formula, symmetry, theory, result
NbRe3, Cmmm, DFT-r2SCAN, density of states within about 0.2 eV of the Fermi level 0.907 states/eV per atom; mean Fermi velocity 5.463 10⁵ m/s
CoZnTe2, R3m, DFT-PBEsol, density of states within about 0.2 eV of the Fermi level 0.687 states/eV per atom; mean Fermi velocity 3.501 10⁵ m/s; spin polarisation near the Fermi level -11.31 %; largest spin moment on one atom 1.269 μB